## LaIrB (P21/c), temperature: 1200
PET-MAD corrected by r2SCAN, by classical dynamics at 300 K results
αL(300 K) from MD with a DFT-corrected MLIP: 7.8 10⁻⁶/K